formula & symmetry & case & theory & substitutional energy [eV] \\
\hline
Mg3CdZn2Te6 & P1 & S substituting for Te (site 5 of 6), 1 in 24 & r2SCAN & -0.87 \\
Ca4SmB3O10 & No. 8 & substitutional strontium on the calcium site (site 1 of 2), sublattice concentration 1/8 & SevenNet-0 (machine-learned potential) & 0.34 \\
K5PdO2Br & No. 123 & substitutional strontium on the potassium site (10-fold site), sublattice concentration 1/20 & r2SCAN & -0.46 \\
V7Al & No. 166 & substitutional germanium on the aluminum site, sublattice concentration 1/4 & r2SCAN+SOC & -0.38 \\